| Compound | Space group | Case | Functional | Uniaxial tensile stress (negative in compression) [GPa] |
|---|---|---|---|---|
| In2GaSb3 | Imm2 | +3.6% uniaxial strain along [100] | DFT-PBEsol | 1.987 |